Calculated properties

(10-10) surface of β-Si3N4 terminated by NH2 (4.5 nm⁻²) and NH (4.5 nm⁻²), etch step (*N)3Si(NH2) + HCl(g) → (*N)3SiCl + NH3(g) (HCl replacing NH2), computational cell spanning 1.32 nm² in the surface plane by transition-state theory on HSE06-D3(BJ)//r2SCAN+rVV10 with a CCSD(T) cluster correction (remark: r2SCAN+rVV10 missed its lab check on barriers; a higher saddle may lie on the way; a lower path may exist; the saddle covers only a later part of the step) -> log10 of the rate of crossing the barrier in s⁻¹ (from the gas at 1 Torr, per free site, 600 °C) 0.8
Ge(100)-(2×1), with one OH and one H on each dimer, and every OH on the same side of the row, etch step (*Ge)2(*GeH)Ge(OH) + HBr(g) → (*Ge)2GeBr(OH) + *GeH2 (HBr breaking the Ge-Ge dimer bond), at the Ge that starts bonded to O at 1.80, Ge at 2.44, Ge at 2.45 and Ge at 2.51 Å, whose 2.51 Å bond breaks, 1.28 nm² cell by transition-state theory on rev-vdW-DF2//r2SCAN+rVV10 (remark: r2SCAN+rVV10 missed its lab check on barriers; a higher saddle may lie on the way) -> log10 of the rate of crossing the barrier in s⁻¹ (from the gas at 1 Torr, per free site, 250 °C) -2.5, log10 of the rate of crossing the barrier in s⁻¹ (from the gas at 1 Torr, per free site, 600 °C) -0.4